Simulation summary

Zr2S (Pnnm)
functional: PBEsol
energy of formation: -1.25 eV/atom

FeB2 (Pnma)
functional: r2SCAN
density: 6.07 g/cm³
energy above competing phases: 40 meV/atom
cohesive energy: 5.80 eV/atom

Hf2Fe3Si(20-21) (P63/mmc)
functional: r²SCAN+rVV10
surface energy: 2.88 J/m2

wurtzite LiBr (P63mc)
functional: r²SCAN+rVV10, without spin-orbit coupling, over all directions
mean electron mass: 0.42 m_e